Task: estimate the r2SCAN+rVV10 result for an orthorhombic (Pca2_1) Hf0.5Zr0.5O2(001) ferroelectric capacitor with O-terminated RuO2(100) electrodes at zero bias (8 cation planes thick, ordered alloy, rutile RuO2 strained to fit the film, abrupt single-domain model, polarization counted from cubic fluorite, with 1/2 O added and 1/2 H added for each outermost cation at its top interface, polarized away from the top interface, at the interface that the polarization points away from) (remark: not checked against measurements; the film became distorted at an interface; the film reconstructed here).
Answer: maximum height of the film's O atoms above its outermost cation plane 1.51 Å